LAK on r2SCAN geometries gives an O atom (bonded to 1 In, 1 Ga and 1 Zn; 3.13 Å from the defect) at interstitial H (charge -1; as H on metal; nearest metals Zn at 1.7 Å, In at 2.0 Å, In at 2.8 Å, Zn at 3.1 Å and Ga at 3.4 Å) in non-crystalline In–Ga–Zn oxide with [In]:[Ga]:[Zn] = 1:1:2 (remark: such values missed their lab check; a learned potential made the glass; usually not the lowest form at this charge) a ¹⁷O quadrupole coupling C_Q (eQV_zz/h) of 4.78 MHz.